Relaxed structures from a DFT study of an N vacancy near the interface of Si3N4 on Si(111)

They can include metastable forms and reference structures, such as a clean host or a free molecule. Learned potentials proposed many of the starting structures, and made any amorphous part.

A periodic cell (H50N165Si344, charge +1), relaxed in HSE06:
559
Lattice="11.5491 13.3358 0 -11.5491 13.3358 0 -0.9832 0.6514 26.3475" pbc="T T T"
Si 1.614 3.375 0.524
Si -4.119 6.494 0.457
Si -0.41 6.672 0.46
Si 1.616 16.711 0.472
Si -4.111 19.843 0.46
Si -0.399 20.028 0.456
Si 3.602 6.894 0.607
Si 1.79 10.162 0.646
Si 3.61 20.253 0.566
Si -5.851 10.204 0.707
Si -0.318 13.643 0.709
Si 11.23 13.641 0.735
Si -6.255 16.93 0.704
Si 5.278 16.923 0.705
Si 1.792 23.519 0.653
Si 5.677 10.195 0.772
Si -8.047 13.52 0.779
Si 3.497 13.509 0.758
Si -2.22 10.226 0.917
Si -2.225 23.566 0.938
Si -2.21 3.371 1.006
Si -2.19 16.725 0.983
Si -4.047 13.521 1.141
Si 1.63 5.671 1.209
Si 7.493 13.513 1.151
Si 1.644 19.013 1.174
Si -0.226 8.987 1.252
Si -0.223 22.336 1.261
Si -4.067 8.843 1.383
Si 7.482 8.845 1.414
Si -7.856 9.097 1.448
Si 3.679 9.081 1.475
Si -9.966 12.393 1.5
Si -6.069 12.401 1.546
Si 1.581 12.384 1.478
Si -6.092 19.087 1.54
Si 5.442 19.088 1.524
Si -2.223 5.655 1.591
Si 5.469 12.402 1.572
Si -8.048 15.716 1.578
Si 3.486 15.707 1.56
Si -4.27 15.814 1.604
Si 7.259 15.803 1.617
Si -2.21 19.002 1.589
Si -0.226 2.402 1.729
Si -0.214 15.74 1.701
Si -2.105 12.414 1.789
Si 9.438 12.417 1.807
Si 1.665 5.683 3.684
Si -0.222 9.006 3.712
Si 1.67 19.02 3.661
Si -0.223 22.346 3.72
Si -4.099 8.975 3.786
Si 3.635 9.045 3.833
Si 7.454 8.974 3.812
Si 3.639 22.386 3.81
Si -2.197 5.706 3.93
Si -9.921 12.388 3.874
Si -6.06 12.406 3.887
Si 1.636 12.387 3.857
Si 5.487 12.408 3.911
Si -7.986 15.721 3.921
Si 3.556 15.716 3.909
Si -4.154 15.756 3.945
Si -2.191 19.046 3.932
Si -6.031 19.078 3.902
Si 5.51 19.077 3.886
Si -0.246 2.374 4.036
Si -0.239 15.712 4.015
Si 7.386 15.748 3.953
Si -2.117 12.385 4.073
Si 9.426 12.385 4.089
Si 1.691 7.899 4.546
Si 1.697 21.235 4.532
Si 3.57 4.616 4.639
Si -2.148 7.944 4.614
Si -4.121 11.242 4.594
Si 7.426 11.241 4.616
Si -7.974 11.267 4.61
Si 3.574 11.266 4.625
Si 3.567 17.949 4.629
Si -2.143 21.28 4.634
Si -0.235 4.622 4.66
Si 5.529 7.949 4.69
Si -6.023 7.95 4.671
Si -0.21 11.202 4.683
Si -9.875 14.588 4.747
Si -6.055 14.621 4.709
Si -2.21 14.636 4.743
Si 1.674 14.585 4.741
Si 5.484 14.623 4.721
Si -4.122 17.961 4.726
Si -0.227 17.958 4.651
Si 7.417 17.957 4.714
Si -0.221 24.536 4.702
Si 9.331 14.633 4.758
Si 1.69 7.905 6.939
Si 1.691 21.239 6.928
Si -0.26 4.604 7.023
Si -2.172 7.937 6.979
Si -6.037 7.951 7.025
Si 5.516 7.951 7.043
Si -7.964 11.268 6.954
Si -4.139 11.272 6.969
Si -0.23 11.263 7.027
Si 3.592 11.267 6.973
Si 7.41 11.269 6.993
Si -7.963 17.934 7.025
Si -0.255 17.937 7.019
Si 3.585 17.931 7.019
Si -2.171 21.269 7
Si -0.251 24.59 7.048
Si -9.874 14.601 7.09
Si -6.038 14.621 7.057
Si -2.21 14.614 7.093
Si 1.678 14.601 7.088
Si 5.509 14.621 7.07
Si 9.334 14.612 7.104
Si 7.438 17.948 7.057
Si -4.104 17.953 7.073
Si 1.693 10.135 7.736
Si -2.197 10.17 7.706
Si 1.685 23.471 7.723
Si 1.654 3.506 7.846
Si -4.114 6.839 7.786
Si -0.239 6.823 7.758
Si 3.603 6.807 7.807
Si -6.054 10.181 7.795
Si 5.501 10.177 7.822
Si -11.813 13.504 7.844
Si -7.939 13.464 7.793
Si -0.261 13.508 7.84
Si 3.609 13.466 7.809
Si 3.602 20.14 7.799
Si -4.112 20.179 7.817
Si -0.232 20.154 7.763
Si -2.215 23.492 7.758
Si -2.193 3.494 7.865
Si -4.143 13.484 7.858
Si 7.404 13.483 7.876
Si -6.019 16.845 7.862
Si -2.185 16.828 7.871
Si 1.656 16.84 7.852
Si 5.528 16.845 7.867
Si -2.205 10.173 10.028
Si 1.677 23.504 10.047
Si -4.139 6.827 10.133
Si -0.24 6.813 10.104
Si 1.691 10.166 10.065
Si -7.923 13.453 10.124
Si 3.629 13.46 10.144
Si -0.234 20.143 10.111
Si -2.238 23.484 10.094
Si -2.205 3.473 10.239
Si 1.643 3.513 10.22
Si 3.62 6.78 10.176
Si -6.062 10.183 10.159
Si 5.493 10.179 10.193
Si -11.806 13.541 10.212
Si -0.257 13.547 10.211
Si -5.989 16.838 10.247
Si 1.645 16.847 10.232
Si 3.62 20.115 10.169
Si -4.139 20.166 10.172
Si -4.156 13.477 10.25
Si 7.398 13.479 10.27
Si -2.202 16.804 10.25
Si 5.565 16.842 10.254
Si -0.26 9.071 10.715
Si -0.264 22.4 10.727
Si -4.11 9.062 10.831
Si -7.944 15.683 10.823
Si 3.61 15.691 10.847
Si 3.552 22.354 10.838
Si -2.2 5.736 10.862
Si 3.566 9.012 10.87
Si -9.857 12.386 10.876
Si -2.181 12.363 10.866
Si 1.691 12.389 10.878
Si 9.371 12.357 10.884
Si -2.193 19.067 10.878
Si 1.676 5.75 11.004
Si 1.682 19.082 11.017
Si -4.149 22.378 10.963
Si -0.277 2.437 11.109
Si -6.08 12.357 11.109
Si 5.473 12.358 11.128
Si -0.274 15.77 11.131
Si -6.008 19.052 11.11
Si 5.547 19.059 11.103
Si -4.109 15.677 11.154
Si 7.448 15.683 11.166
Si -0.302 9.08 13.003
Si -0.306 22.397 13.014
Si -4.17 9.085 13.149
Si -7.955 15.672 13.117
Si 3.612 15.691 13.148
Si -2.203 5.81 13.178
Si 3.475 9.026 13.194
Si 9.388 12.337 13.2
Si -9.879 12.444 13.213
Si -2.192 12.352 13.184
Si 1.655 12.457 13.213
Si -2.195 19.13 13.196
Si 3.46 22.377 13.152
Si -4.235 22.383 13.328
Si 1.768 5.806 13.389
Si 1.773 19.133 13.408
Si -0.288 2.579 13.537
Si -6.159 12.32 13.547
Si 5.595 19.076 13.545
Si 5.405 12.323 13.569
Si -4.102 15.638 13.624
Si 7.49 15.644 13.641
Si -0.296 15.899 13.574
Si -5.968 19.029 13.553
Si -2.207 8.049 13.875
Si -0.226 11.264 13.865
Si -2.211 21.365 13.908
Si -0.194 24.573 13.88
Si -6.126 8.093 14.001
Si -4.111 11.251 14.008
Si 7.46 11.264 14.047
Si -9.886 14.697 14.029
Si 1.508 8.063 14.072
Si 1.679 14.7 14.056
Si -7.923 17.796 14.067
Si 3.654 17.823 14.099
Si 1.516 21.39 14.08
Si -0.26 5.044 14.185
Si 5.332 7.984 14.188
Si -8.16 11.114 14.178
Si 3.38 11.125 14.158
Si -0.253 18.364 14.218
Si -3.914 4.669 14.335
Si -2.048 14.41 14.27
Si 9.564 14.403 14.273
Si -6.242 14.551 14.337
Si 5.344 14.557 14.341
Si -3.913 17.974 14.324
H -3.919 11.06 15.478
H 7.699 11.143 15.518
N -1.899 8.233 15.595
N -6.161 8.694 15.626
N 0.105 11.246 15.617
N -1.865 21.54 15.618
N 0.17 24.54 15.615
N -9.593 14.789 15.736
N -8.017 17.206 15.667
N 3.574 17.228 15.709
N -0.562 5.902 15.782
N 1.012 8.439 15.8
N -8.537 10.442 15.821
N 2.956 10.426 15.812
N -1.777 13.595 15.835
N 9.926 13.603 15.831
N 2.013 14.769 15.759
H -4.438 15.44 15.799
H 7.074 15.586 15.777
N -0.541 19.203 15.831
N 1.043 21.755 15.806
N 4.978 8.258 15.924
N -3.461 4.859 16.03
H -2.221 9.12 15.968
N -3.447 18.119 16.012
H -2.157 22.444 15.976
N -6.774 14.582 16.066
N 4.828 14.58 16.076
H -5.405 8.345 16.208
Si -0.454 7.621 16.3
Si 1.27 10.12 16.277
Si -8.212 15.589 16.306
Si 3.393 15.591 16.315
Si -0.414 20.943 16.324
Si 1.343 23.429 16.324
H -10.002 14.11 16.378
H 1.43 14.287 16.443
Si -1.833 5.045 16.612
H 5.523 7.689 16.568
Si -7.24 9.56 16.639
Si 4.329 9.682 16.582
Si -0.674 12.418 16.622
Si -1.843 18.358 16.642
Si -0.534 25.729 16.636
H -0.278 3.254 16.66
H -0.283 16.566 16.717
N -1.263 3.431 16.817
N -4.368 15.547 16.809
N 7.173 15.67 16.786
N -1.263 16.75 16.882
N 5.388 10.953 16.972
Si -2.844 13.399 17.192
Si 8.87 13.423 17.179
Si -4.431 17.255 17.234
Si -7.519 17.737 17.246
N -4.546 13.009 17.278
H 3.154 13.002 17.283
N 7.167 13.128 17.271
Si 7.119 17.341 17.271
Si 4.055 17.744 17.303
Si -5.624 14.489 17.377
Si 6.012 14.546 17.371
N -5.901 17.94 17.432
H 2.718 6.39 17.547
N 5.65 18.01 17.548
H 3.241 20.949 17.527
H -3.411 21.278 17.522
H -3.378 7.885 17.55
N -1.946 11.92 17.642
H -8.015 12.396 17.579
N -1.845 25.267 17.638
N -6.324 10.551 17.701
N -10.863 13.047 17.717
N 0.493 13.116 17.734
H 2 18.738 17.699
Si 6.732 11.567 17.843
N 3.674 21.825 17.803
N -8.276 16.239 17.886
N 3.321 16.201 17.901
N 2.952 5.52 18.001
N -0.719 8.189 18.039
N 1.031 10.414 18.002
N -0.714 21.508 18.048
N 1.003 23.734 18.023
N -1.951 5.836 18.14
Si -4.943 11.498 18.054
N 3.078 12.425 18.113
N 2.938 18.848 18.064
N -2.031 19.195 18.143
H -11.203 13.887 18.174
Si -1.87 2.774 18.264
Si 4.399 11.426 18.333
H 0.005 13.826 18.278
Si -1.91 16.063 18.3
Si -2.279 7.449 18.402
N -2.175 14.385 18.434
N 9.48 14.427 18.412
Si -2.304 20.83 18.36
H 2.793 9.664 18.542
N 3.822 9.683 18.454
N -3.705 10.349 18.547
N 7.85 10.393 18.494
N -8.312 12.144 18.514
N -3.355 3.639 18.64
Si 1.495 12.03 18.617
N -3.381 16.964 18.632
Si -9.976 11.93 18.71
H -1.39 5.414 18.87
H -1.518 18.781 18.913
Si 0.071 9.369 19.02
N -6.428 14.778 19.013
N 5.195 14.751 19.025
Si 0.094 22.68 19.043
H 0.168 3.612 19.146
Si -2.327 11.232 19.129
Si -2.28 24.574 19.107
Si -7.09 11.143 19.196
N 5.728 12.001 19.21
H 0.131 16.865 19.175
Si -7.1 8.366 19.313
N -0.568 2.969 19.404
N -5.41 8.085 19.395
Si -7.78 15.923 19.447
N -0.604 16.227 19.447
N -5.661 12.064 19.499
H -4.237 14.426 19.526
H 7.405 14.481 19.514
Si 3.809 15.875 19.464
N -5.491 21.61 19.486
Si 3.071 5.617 19.687
Si -4.202 9.235 19.693
Si -4.205 22.701 19.719
Si 3.088 18.901 19.771
Si 4.446 8.668 19.861
Si -2.883 14.02 19.942
Si 8.754 14.024 19.895
H 1.66 15.108 19.894
H -9.912 15.17 19.927
N 3.574 7.248 19.981
N -3.064 7.769 20.008
N -1.182 10.197 19.994
N -3.101 21.197 19.969
N -1.205 23.509 19.994
Si 5.623 13.483 20.102
Si -3.757 4.129 20.192
Si -5.98 13.59 20.166
N -7.484 17.556 20.243
Si -3.761 17.563 20.155
N 3.717 20.451 20.165
N 1.225 9.025 20.301
N -7.413 9.8 20.278
N 1.62 11.959 20.342
N -2.967 12.341 20.309
N 8.611 12.347 20.254
N 4.081 17.475 20.288
N -4.941 18.823 20.267
N -4.917 5.376 20.359
N -10.029 11.966 20.442
N 1.187 22.337 20.359
Si -4.709 6.988 20.498
N 2.473 15.273 20.48
N -9.094 15.352 20.502
N 1.536 19.444 20.549
Si -4.709 20.423 20.482
N 1.523 6.088 20.563
H -2.455 7.875 20.825
Si 2.212 21.025 20.839
H -2.481 21.278 20.782
Si 2.141 7.667 20.854
N -2.269 17.886 20.924
Si -1.148 3.162 20.984
N -2.28 4.482 20.963
Si -1.191 16.51 21.013
N 9.234 15.133 21.144
N -2.402 15.176 21.143
N -4.331 9.926 21.224
N 7.157 10.06 21.24
N 4.455 12.978 21.244
N 6.754 16.468 21.211
N -4.785 16.63 21.209
Si 5.518 17.7 21.249
Si -6.045 17.806 21.203
Si 1.407 10.49 21.304
N -7.176 12.958 21.267
Si 1.372 23.824 21.37
Si 2.868 12.475 21.548
N 6.745 13.765 21.508
Si -8.777 12.515 21.624
N -5 14.036 21.555
Si -3.798 11.544 21.704
Si 7.736 11.694 21.742
N 0.313 3.897 21.793
Si -1.302 10.129 21.779
N 0.326 17.266 21.779
Si -1.339 23.496 21.776
Si 0.629 5.55 21.907
Si 7.665 15.223 21.944
Si 0.655 18.925 21.911
Si -7.773 9.648 22.044
Si -3.959 15.339 21.955
Si 3.808 9.438 22.118
N 2.87 10.84 22.139
N -5.011 7.347 22.166
Si 2.106 15.242 22.189
Si -9.456 15.312 22.216
N -4.991 20.744 22.152
N -8.801 10.937 22.338
N 2.67 8.145 22.435
N 2.729 21.602 22.385
Si -2.125 5.015 22.541
N -0.873 6.216 22.494
N 0.215 10.443 22.484
Si -2.11 18.395 22.517
N -0.85 19.58 22.509
N 0.15 23.809 22.509
Si -4.935 8.973 22.556
N -2.4 11.19 22.582
Si 5.532 13.117 22.574
Si -6.052 13.158 22.565
Si -4.918 22.368 22.582
N -2.425 24.576 22.592
N -1.914 8.727 22.747
N 2.478 13.609 22.734
N -1.947 22.095 22.749
N -9.107 13.693 22.768
N 5.2 18.288 22.88
N -6.351 18.363 22.86
N -5.002 11.909 22.986
N -6.455 9.56 23.069
N 6.516 11.872 23.091
H 2.578 18.82 23.144
N 5.087 9.492 23.191
N 0.631 15.233 23.161
N -10.919 15.28 23.209
N 3.346 15.996 23.236
H 2.478 5.335 23.259
N -3.5 5.483 23.333
N -8.195 16.047 23.255
N -3.481 18.864 23.317
N 1.662 19.234 23.299
N 1.58 5.8 23.351
Si -5.091 6.093 23.4
N -1.586 16.946 23.375
Si -5.073 19.478 23.392
Si 0.116 3.542 23.522
N -1.58 3.63 23.452
Si 0.116 16.84 23.464
Si -1.093 7.471 23.645
N 7.832 15.209 23.646
Si -1.078 20.853 23.638
N -3.736 15.263 23.651
Si 1.907 7.455 23.837
Si -2.623 9.95 23.777
Si 1.96 20.892 23.78
Si -2.629 23.33 23.791
N -6.571 13.919 24.013
N 4.998 13.931 23.975
Si -8.236 14.426 24.034
Si 3.321 14.383 24.01
Si -7.128 17.209 23.999
Si 4.399 17.16 24.007
N 0.394 8.195 24.141
N -4.239 9.557 24.071
Si -5.585 10.675 24.06
N 0.416 21.576 24.12
N -4.227 22.903 24.111
Si 0.212 9.937 24.159
Si 5.944 10.647 24.152
Si 0.198 23.314 24.168
Si -2.411 2.656 24.598
Si -5.178 14.878 24.555
Si 6.382 14.865 24.559
Si -2.414 16.013 24.57
N -1.35 10.2 24.882
Si -10.942 15.049 24.914
Si 0.607 15.032 24.877
N -5.924 16.34 24.868
N 5.617 16.312 24.885
N -1.362 23.557 24.903
Si -3.201 5.678 25.013
H 3.851 7.923 24.975
H 2.078 11.14 24.99
H -9.494 11.181 24.978
Si -3.181 19.055 25.001
H 3.886 21.327 24.965
N -1.878 6.859 25.125
N 0.65 16.805 25.137
N -1.862 20.234 25.12
N 0.645 3.478 25.197
N -4.819 6.437 25.159
N 2.923 7.585 25.206
H -6.578 12.267 25.223
H -5.239 17.009 25.214
H 6.286 16.994 25.235
N -4.803 19.803 25.153
N 2.954 20.985 25.173
N 1.169 10.792 25.26
H -1.379 11.125 25.291
H 4.985 12.261 25.299
N -1.184 14.802 25.329
H -8.128 18.93 25.336
H 3.364 18.875 25.315
N 1.15 24.175 25.268
H -1.387 24.478 25.321
N -1.186 1.461 25.357
N -6.462 11.266 25.376
N 5.041 11.254 25.438
N -9.368 14.328 25.39
N 2.18 14.302 25.361
N -7.647 18.04 25.393
N 3.87 18.001 25.389
N -3.025 4.01 25.607
H -3.868 13.34 25.596
H 7.67 13.316 25.613
N -2.985 17.385 25.582
H -3.389 11.266 25.827
H 8.141 11.274 25.851
N -4.456 14.12 25.857
N 7.08 14.097 25.866
